Calculated properties

With r2SCAN, we obtain for cubic indium(III) arsenide (space group F-43m) (in shear on (111) along [1-10], other stresses relaxed) a distance between the In-As neighbours that the load stretches most (at 38.5% shear strain) of 2.743 Å.